First-principles data

Task: estimate the r²SCAN+rVV10 result for amorphous aluminum boron silicon oxynitride (Al0.54B0.26Si0.2O0.64N0.64) (remark: a learned potential made the glass).
Answer: high-frequency dielectric constant ε∞ 3.35 and zero-frequency dielectric constant 8.03